When the gas-phase dissociative ionization e⁻ + SiHMe3 → SiMe3⁺ + H + 2 e⁻ is calculated with B2GP-PLYP-D3(BJ)//ωB97X-D3(BJ) (remark: not checked against measurements), the 0 K thermochemical limit for the reaction is 10.08 eV. When an O atom (bonded to 3 In and 1 Ga; 2.89 Å from the defect) at interstitial H (charge +1; as a hydroxyl; nearest metals Zn at 2.5 Å, In at 2.6 Å, Ga at 2.6 Å, Zn at 2.6 Å and Zn at 2.8 Å) in low-density a-InGaZnO4 (ρ = 4.75 g/cm³) is calculated with LAK on r²SCAN geometries (remark: such values missed their lab check; a learned potential made the glass; includes a lasting rearrangement of the glass), the electric quadrupole coupling constant C_Q of the O-17 nucleus is 1.05 MHz. When the gas-phase dissociation HOF → OH + F is calculated with B2GP-PLYP-D3(BJ)//ωB97X-D3(BJ) (remark: not checked against measurements), the energy required to break the bond at T = 0 K is 1.85 eV. We ran r²SCAN ΔSCF on r²SCAN+rVV10 geometries on an O atom (in C2H6GaO3; bonded to O and C) of the adsorbed product of the step O-GaMe2* + O3 → O-GaMe(CH2-OOOH)* (earlier: GaMe3 binds at O-H and loses Me as CH4) on α-cristobalite SiO2(101) with 4.9 single silanols per nm² (coverage 0.61 per nm²) (remark: not checked against measurements; the product may have lower forms) and found that its O 1s core-level shift with respect to O bound to another O in gaseous O3 is -2.59 eV, its initial-state O 1s CLS vs O bonded to O in O3(g) is -1.04 eV and its ΔBE_final-state(O 1s) relative to O bonded to O in O3(g) is -1.55 eV. When the aqueous-phase attack of the OH⁻ ion that cleaves the Si–N bond of Si(NH2)2F-NHSiH3 (a cluster representing silicon nitride) (no further explicit waters, etchant at 1 mol/L, associative path) is calculated with DLPNO-CCSD(T)/CBS//B3LYP-D4 plus ωB97M-V/SMD solvation (remark: this method missed its lab check; the change with temperature is unreliable; with so few waters the separated reactants lie too high, so the etchant seems too reactive; ωB97M-V's Si-N barriers are far below those from measured etch rates), the log₁₀(k_TST/s⁻¹) per bond (80 °C, [etchant] = 1 M) is 2.1. We ran LAK on r²SCAN geometries on an O atom (bonded to 1 In and 3 Ga; to 1 In and 2 Ga without the defect; 3.75 Å from the defect) at an O vacancy (charge +2; the missing O was bonded to 2 In and 2 Ga; nearest metals In at 2.1 Å, Ga at 2.4 Å, Ga at 2.5 Å, In at 2.5 Å and Ga at 3.6 Å) in amorphous indium gallium oxide with an atomic In:Ga ratio of 1:2 (remark: such values missed their lab check; a learned potential made the glass) and found that its electric quadrupole coupling constant C_Q of the O-17 nucleus is 2.70 MHz. When the gas-phase reaction MoOI4 → MoOI3 + I is calculated with ωB97M-V//PBE0-D3(BJ) (remark: not checked against measurements; spin-contaminated), the molar reaction enthalpy at 298 K is 55.7 kJ/mol. When gaseous SnH3(SiH3) (name: trihydrido(silyl)tin) is calculated with ωB97M-V without VV10//ωB97X-D3(BJ), the permanent dipole moment is 0.28 D. We ran HSE06 on r²SCAN geometries on the N primary knock-on atom (PKA) in Si3N4 (silicon nitride) (one simulation in a 182-atom β-Si3N4 cell at 0 K, 46.9 eV transferred to an atom outside the threefold axes with 3 bonds to Si, driving it towards one partner approx. 3° off their bond line, 3° from the direction of a bonded neighbour, polar angle 90° from c, Si atom at forward distance 1.7 Å and lateral offset 0.1 Å) (remark: not checked against measurements) and found that its trajectory maximum of E_pot − E_pot(perfect crystal) is 35.47 eV. We ran DD-RSH-CAM on a germanium dopant on a silicon site in zircon-type hafnium silicate (remark: this charge state isn't settled) and found that its nearest-neighbour distance d_NN of Ge (neighbour: O), charge +1 is 1.68 Å, its displacement of Ge from the lattice site in charge state +1 is 0.20 Å, its nearest-neighbour distance d_NN of Ge (neighbour: O), charge 0 is 1.71 Å, its displacement of Ge from the lattice site in charge state 0 is 0.00 Å, its nearest-neighbour distance d_NN of Ge (neighbour: O), charge -2 is 1.90 Å and its displacement of Ge from the lattice site in charge state -2 is 0.45 Å. We ran r²SCAN on HSE06 geometries on a carbon-site vacancy paired with an aluminum dopant on a silicon site in 4H-silicon carbide (4H polytype, charge -2, spin 1/2, on the hexagonal site of Si and the quasi-cubic site of C, about Cs symmetry, nucleus: C with 4 Si at 1.85 to 1.90 Å, 1.9 Å from the atom with the most spin, mean of 2 alike) (remark: in a test radical the isotropic part was over 25% off the all-electron value) and found that its ¹³C Fermi contact term a is 7.10 MHz and its axial component b of the carbon-13 hyperfine tensor (A∥ = a + 2b) is 1.63 MHz. When Re_Pt at the (111) intrinsic stacking fault in Pt (platinum) in Fm-3m is calculated with r2SCAN (remark: this method missed its lab check), the change in fault energy per 1% of sites, estimated for a dilute random solid solution is -4.0 mJ/m². We ran LAK on r²SCAN geometries on a Zn atom (bonded to 4 O; 3.09 Å from the defect) at interstitial H (charge -1; as a hydroxyl; nearest metals Zn at 2.2 Å, Ga at 2.3 Å, Zn at 2.5 Å, Zn at 2.6 Å and Zn at 2.7 Å) in amorphous gallium zinc oxide with an atomic Ga:Zn ratio of 1:5 (remark: such values missed their lab check; a learned potential made the glass; metals trap two of the electrons, and in HSE06 such forms are almost never as stable as charge +1; includes a lasting rearrangement of the glass) and found that its ⁶⁷Zn quadrupolar coupling constant C_Q is 13.2 MHz. When Hf(NMe2)4 adsorbed on amorphous HfO2 with 6.7 OH per nm² (coverage 0.84 per nm², reacted: HfC8H25N4 (with H from the surface, on Hf and O)) is calculated with rev-vdW-DF2//r²SCAN+rVV10 (remark: not checked against measurements; one small patch, and a learned potential made the glass; other products may be lower), the reactive chemisorption energy, gas-phase reference (negative = exothermic) is -2.49 eV. We ran LAK ΔSCF on r²SCAN geometries on a W atom (bonded to 8 W at 2.55 to 3.27 Å and 2 Hf at 2.80 to 3.18 Å; in the electrode's outer plane that the polarization points towards) in a stack of orthorhombic Hf0.5Zr0.5O2 between W(001) electrodes (remark: atoms' shifts narrowly missed their lab check; one small model of the interface) and found that its W 4f7/2 binding energy relative to the Fermi level, calibrated to one measured line is 30.63 eV and its W 4f chemical shift from the mean binding energy in the electrode interior is -0.37 eV. When the gas-phase ion-pair formation e⁻ + InMe(SiH3) → In(SiH3)⁺ + CH3⁻ + e⁻ is calculated with PBE0-D3(BJ)//ωB97X-D3(BJ) (remark: not checked against measurements), the 0 K thermochemical limit for the reaction is 8.44 eV. We ran rev-vdW-DF2 on loss of one H from SiH2OC(CH3)(CHC(CH3)(O))* to form SiHOC(CH3)(CHC(CH3)(O))* and H* on copper (111) (remark: not checked against measurements) and found that its reaction energy for separately adsorbed reactants and products is 0.07 eV. We ran HSE06 on r²SCAN geometries on a Ga atom (bonded to 4 O; 3.71 Å from the defect) at an O vacancy holding two H (charge 0; as two H on metals; the missing O was bonded to 1 In and 2 Ga; nearest metals Ga at 2.1 Å, Ga at 2.4 Å, In at 2.5 Å, Ga at 2.9 Å and Ga at 3.3 Å) in amorphous In-Ga-Zn oxide (In:Ga:Zn = 1:4:1) (remark: such values missed their lab check; a learned potential made the glass) and found that its ⁷¹Ga quadrupole coupling C_Q (eQV_zz/h) is 9.6 MHz. We ran r²SCAN + dilute-defect thermodynamics on a tungsten-on-aluminum antisite defect in WAl5 in P6322 (site symmetry .2., mult. 6) (remark: not checked against measurements) and found that its effective formation energy at 300 °C in the stoichiometric crystal is 2.20 eV, its effective defect formation energy E_f,eff from the local Arrhenius slope of concentration at 300 °C, off-stoichiometric with 0.2 at.% excess Al is 3.66 eV and its effective defect formation energy E_f,eff from the local Arrhenius slope of concentration at 300 °C, off-stoichiometric with 0.2 at.% excess W is 0.40 eV. We ran ωB97X-D3(BJ) on gaseous Si(NHtBu)2⁺ (doublet, cation of: bis(tert-butylamido)silicon) and found that its silicon–nitrogen distance (centre to ligand) is 1.658 Å and its angle N-Si-N is 118 °. We ran HSE06 on the Σ17 (410)[001] symmetric tilt grain boundary in diamond-cubic Ge (remark: not checked against measurements) and found that its work of separation of the interface is 1.64 J/m^2. When a carbon interstitial defect in AlN (aluminum nitride) (total spin moment of 1 μB in the -1 charge state and 0 μB in the -2 charge state, with a metastable structure in the -1 charge state) is calculated with HISS (remark: such barriers missed their lab check, and real ones can be far lower), the classical electron capture barrier at charge -1 from the configuration coordinate diagram is 0.14 eV and the Marcus-theory energy barrier to electron capture, initial charge -1 is 0.13 eV. We ran B3LYP-D4/C-PCM on the third transition state in the aqueous cleavage of the Si-O bond of Si(OH)F2-OSiH3 (a cluster model of SiO2) by H2O2 (keeping its O-O bond) (3 further explicit waters, etchant at 1 mol/L, associative path; at this point: Si-O breaks) and found that its d(Si–O) for the bond to the leaving group is 2.240 Å and its imaginary frequency (absolute value) is 143 cm⁻¹. When the gas-phase ion-pair formation e⁻ + MgH(NMe2) → MgH⁺ + NMe2⁻ + e⁻ is calculated with r²SCAN-D4//ωB97X-D3(BJ) (remark: not checked against measurements), the 0 K thermochemical limit for the reaction is 9.31 eV. When interstitial W in wurtzite GaN in P63mc (in its lowest form at each charge) is calculated with HSE06 (remark: it may have changed its form; not checked against measurements), the thermodynamic transition level ε(+4/+3) relative to the valence band maximum under -2% biaxial strain in the (001) plane is 0.830 eV. When N_Se in free-standing monolayer 2H-WSe2 under 2% biaxial compressive strain is calculated with rev-vdW-DF2, the favoured charge state q for E_F in the middle of the gap is -1 e. We ran r²SCAN-D4/SMD//B3LYP-D4 with 12 explicit outer waters on the substitution step from [Zr(OH)4(H2O)2] + C6H8O7 to [Zr(C6H5O7)(OH)(H2O)4] + H2O in water (ligand, in any protonation state: citrate) (remark: not checked against measurements, and ωB97M-V/SMD's mean absolute error on binding constants is 1.8 log units) and found that its logarithmic equilibrium constant log K at 25 °C is 9.4. When the gas-phase reaction SnCl3(NHiPr) → SnCl3(NH2) + propene is calculated with CCSD(T)//PBE0-D3(BJ) (remark: not checked against measurements), the enthalpy change of the reaction at 298 K is 71.4 kJ/mol. When NaCl-type zirconium monophosphide is calculated with r2SCAN (remark: not checked against measurements), the areal ballistic conductance for transport normal to the (001) plane is 0.698 ×10¹⁵ S/m², the areal ballistic conductance for transport normal to the (110) plane is 0.794 ×10¹⁵ S/m², the areal ballistic conductance for transport normal to the (111) plane is 0.837 ×10¹⁵ S/m² and the mean ballistic G/A, averaged over all planes is 0.789 ×10¹⁵ S/m². We ran HSE06 on r²SCAN geometries on SiGe (F-43m) with Bi on 1.56% of the Si sites (3.7×10²⁰ cm⁻³) (ordered alloy, periodic array of neutral dopants, at the undoped r2SCAN lattice, no spin-orbit coupling) (remark: this method missed its lab check) and found that its computed bandgap shift of the undoped host with the same number of added electrons and a uniform compensating background is -0.015 eV, its optical effective mass of the undoped host with the same number of electrons added in a jellium background is 0.324 m0 and its unscreened plasma frequency of the undoped host with the same number of electrons in a jellium background is 1.25 eV. When the gas-phase reaction Sc(OtBu)3 + NH3 → Sc(NH2)(OtBu)2 + tBuOH is calculated with PBE0-D3(BJ) (remark: not checked against measurements), the enthalpy change of the reaction at 298 K is 74.8 kJ/mol and the ΔrS(298 K, 1 bar) is 19 J/(mol K). We ran r2SCAN on Ga on Zr's site in HfZrO4 in P21 (an ordered alloy) (remark: this charge state isn't settled) and found that its QTAIM charge of the Ga atom with the defect in the -3 charge state is 0.87 e.